NEt3 adsorbed on bare Co(0001), coverage 1.19 per nm², intact / rev-vdW-DF2 / shortest bond from adsorbate N to surface Co 2.36 Å